DFT results

When W diffusion along the coincidence interface of Ru(0001) with two sheets of graphene (surface cell ratio 13:16, relative rotation 13.9°, residual graphene strain -1% / -1%) is calculated with r2SCAN+rVV10 (remark: the same calculation in r2SCAN missed its lab check; an idealized interface), the migration energy of the W–vacancy pair on Ru sites along [2-1-10] is 2.70 eV and the migration energy of the W–vacancy pair on Ru sites along [01-10] is 2.70 eV.

When W diffusion along the coincidence-site-lattice interface between Ru(0001) and Ti-terminated TiN(111) (periodic interface cell with 16:13 surface cells, 13.9° between the lattices, TiN strain 0.3% × 0.3%) is calculated with r²SCAN (remark: this method missed its lab check; an idealized interface), the migration energy of the W–vacancy pair on Ru sites along [2-1-10] is 2.67 eV and the migration energy of the W–vacancy pair on Ru sites along [01-10] is 2.67 eV.